crystal; case; functional; remark; mean optical permittivity
ZrO2 in the tetragonal P42/nmc structure with Ca replacing 6.25% of the cations, charge-balanced by vacancies on 3.12% of the O sites; zero stress, one Zr30Ca2O62 special quasirandom structure (SQS); HSE06; "not checked against measurements; the tetragonal cell is distorted, and is tetragonal only on average; the cell is held, and may deform if free"; 4.59
HfO2 in the tetragonal P42/nmc structure with Co replacing 6.25% of the cations, charge-balanced by vacancies on 3.12% of the O sites; zero stress, one Hf30Co2O62 special quasirandom structure (SQS); r2SCAN+rVV10; "not checked against measurements; the tetragonal cell is distorted, and is tetragonal only on average"; 4.71
tetragonal (P42/nmc) ZrO2 with Al on 6.25% of the cation sites, Sc on 6.25% of the cation sites and compensating vacancies on 3.12% of the O sites; stress-free, one quasi-random Zr28Al2Sc2O62 cell; r2SCAN+rVV10; "not checked against measurements; the tetragonal cell is distorted, and is tetragonal only on average"; 4.91
ZrO2 in the tetragonal P42/nmc phase with 6.25% germanium substitution on the cation sublattice; in-plane cell vectors of the polar phase's (111) plane scaled by -2% biaxial strain, own orientation of lowest energy, one special quasi-random Zr30Ge2O64 cell; PBEsol; not checked against measurements; 5.46
HfO2 in the tetragonal P42/nmc structure with La replacing 6.25% of the cations, charge-balanced by vacancies on 1.56% of the O sites; in-plane cell vectors of the polar phase's (111) plane scaled by 0% biaxial strain, own orientation of lowest energy, one special quasi-random Hf30La2O63 cell; LDA; "not checked against measurements; the tetragonal cell is distorted, and is tetragonal only on average"; 5.14
Pca2₁ HfO2 with Ba on 6.25% and Mo on 6.25% of the cation sites; zero stress, one Hf28Ba2Mo2O64 special quasirandom structure (SQS); PBEsol; not checked against measurements; 5.43
Hf0.5Zr0.5O2:Cr (6.25 cat%) in the monoclinic P21/c phase with compensating V_O on 1.56% of sites; zero stress, one Hf15Zr15Cr2O63 special quasirandom structure (SQS); r2SCAN+rVV10; not checked against measurements; 4.75
monoclinic (P21/c) HfO2 with Y on 6.25% of the cation sites and Nb on 6.25% of the cation sites; stress-free, one quasi-random Hf28Y2Nb2O64 cell; r2SCAN; not checked against measurements; 4.63
monoclinic (P21/c) ZrO2 with Er on 18.8% of the cation sites and compensating vacancies on 4.69% of the O sites; stress-free, one quasi-random Zr26Er6O61 cell; r2SCAN+rVV10; not checked against measurements; 4.64
tetragonal (P42/nmc) phase of HfO2 with cation-site Ta on 12.5% of cation sites and anion-site N on 6.25% of anion sites; zero stress, one Hf28Ta4O60N4 special quasirandom structure (SQS); LDA; "not checked against measurements; the tetragonal cell is distorted, and is tetragonal only on average"; 5.51
HfO2:Y (18.8 cat%) in the monoclinic P21/c phase with compensating V_O on 4.69% of sites; zero stress, one Hf26Y6O61 special quasirandom structure (SQS); r2SCAN; not checked against measurements; 4.35
tetragonal (P42/nmc) Hf0.5Zr0.5O2 with Sr on 6.25% of the cation sites and compensating vacancies on 3.12% of the O sites; clamped to the polar phase's (001) plane at -2% biaxial strain, in its own lowest orientation, one quasi-random Hf15Zr15Sr2O62 cell; r2SCAN; "not checked against measurements; the tetragonal cell is distorted, and is tetragonal only on average"; 4.77